DFT results

rev-vdW-DF2 predicts that Hf(NH2)(HI)I3 adsorbed on Hf/N-terminated HfN(100) (remark: the program warned about an electronic state) has an internal Hf-N bond length of the adsorbate of 2.20 Å and an internal N-H bond length of the adsorbate of 1.03 Å.

ωB97M-V without VV10//ωB97X-D3(BJ) gives gaseous AlCl2(NEtMe) (name: dichloro(ethylmethylamido)aluminium) a μ_tot of 2.34 D.